Simulation summary

| Formula | Space group | Method | Remark | Energy of mixing from ScInN2 and ScAlN2 in the C2/m structure [meV/atom] |
|---|---|---|---|---|
| Al1 In2 N6 Sc3 | C2/m, #12 | WC | doubtful: it includes the strain energy of another functional's geometry | 11.51 |